Calculated properties

Compound & Space group & System & Theory & Remark & Isotropic ²⁹Si hyperfine coupling a [MHz] & Axial ²⁹Si hyperfine coupling b (A∥ = a + 2b) [MHz] \\
\hline
diamond cubic elemental silicon & #227 & pair made of a substitutional Ag dopant and the H interstitial ($\mathrm{Ag_{Si}}$–$\mathrm{H_{i}}$), charge +1, spin 1/2, about C1 symmetry, nucleus: Si with 3 Si at 2.32 to 2.35 Å and 1 Ag at 2.52 Å, with the most spin & r2SCAN on HSE06 geometries & the isotropic part lacks core polarization & -112 & -36.5 \\